First-principles data

[r2SCAN+rVV10] a parallel bilayer of MoSi2N4 in AbBcBbA BcCaCcB stacking, sites lettered from the bottom, anions in capitals, in an applied vertical field D/ε0, positive upward, atoms held fixed (remark: not checked against measurements): out-of-plane electronic polarizability per area over ε0 (slope of the potential step against the field) = 15.39 Å
[HSE06 on r2SCAN+rVV10 geometries] parallel-stacked bilayer WSe2 in AbA BcB registry, planes listed from the bottom, A/B/C for anions, vertical displacement field given as D/ε0, positive values point upward, atomic coordinates frozen (remark: not checked against measurements): out-of-plane electronic polarizability per area over ε0 (slope of the potential step against the field) = 11.00 Å
[rev-vdW-DF2] 3-layer stack of H-MoTe2 in AbA BcB AbA stacking, planes listed from the bottom, A/B/C for anions, vertical displacement field given as D/ε0, positive values point upward, atomic coordinates frozen (remark: not checked against measurements): out-of-plane electronic polarizability per area over ε0 (slope of the potential step against the field) = 19.19 Å
[rev-vdW-DF2] 4 ML MoS2 with layer sequence (AbA)(BcB)(CaC)(AbA), planes listed from the bottom, A/B/C for anions, vertical displacement field given as D/ε0, positive values point upward, atomic coordinates frozen (remark: not checked against measurements): out-of-plane electronic polarizability per area over ε0 (slope of the potential step against the field) = 20.95 Å
[LDA] α-In2Se3-type monolayer of Ga2Se3 in its polar form, the polar form is taken with its fourfold metal below and sixfold above, in an applied vertical field D/ε0, positive upward, atoms held fixed (remark: not checked against measurements): out-of-plane electronic polarizability per area over ε0 (slope of the potential step against the field) = 8.17 Å
[r2SCAN+rVV10] AbC AcB-stacked antiparallel bilayer HfSe2, planes listed from the bottom, A/B/C for anions, vertical displacement field given as D/ε0, positive values point upward, atomic coordinates frozen (remark: not checked against measurements): out-of-plane electronic polarizability per area over ε0 (slope of the potential step against the field) = 10.25 Å
[LDA] α-In2Se3-type monolayer of In2Se3 in its polar form, the polar form is taken with its fourfold metal below and sixfold above, in an applied vertical field D/ε0, positive upward, atoms held fixed (remark: not checked against measurements): out-of-plane electronic polarizability per area over ε0 (slope of the potential step against the field) = 8.48 Å
[rev-vdW-DF2] bilayer WSSe with the S–S interface (Se–W–S/S–W–Se) and AbA BcB stacking, planes listed from the bottom, A/B/C for anions, vertical displacement field given as D/ε0, positive values point upward, atomic coordinates frozen (remark: not checked against measurements): out-of-plane electronic polarizability per area over ε0 (slope of the potential step against the field) = 10.88 Å
[rev-vdW-DF2] 4L-WS2 in the AbA-BcB-AbA-BcB configuration, planes listed from the bottom, A/B/C for anions, vertical displacement field given as D/ε0, positive values point upward, atomic coordinates frozen (remark: not checked against measurements): out-of-plane electronic polarizability per area over ε0 (slope of the potential step against the field) = 20.80 Å